Q: What does r²SCAN give for VMoN2 (Pmma, No. 51)?
A: The atomic volume is 9.3 Å³ per atom.

Task: estimate the DFT-LDA result for FeCuGa2 (P4/mmm) (+1.2% uniaxial strain along [001]) (remark: doubtful: it relaxed to a cell whose proportions differ from the given one's by over 8%).
Answer: density of states within about 0.2 eV of the Fermi energy 0.670 states/eV per atom, mean Fermi velocity ⟨vF⟩ 3.689 10⁵ m/s, largest local spin magnetic moment μ_spin 0.000 μB, E_strain 0.701 meV/atom and uniaxial normal stress (compression negative) 1.232 GPa

Q: What does rev-vdW-DF2 give for SeS (selenium monosulfide) (P1, No. 1) ((001)-plane biaxial strain: +3%) (remark: doubtful: it relaxed to a cell whose proportions differ from the given one's by over 8%)?
A: The computed band-gap energy is 1.26 eV.

Task: estimate the HSE result for YZnIn (P-62m).
Answer: density of states within about 0.2 eV of the Fermi energy 0.113 states/eV per atom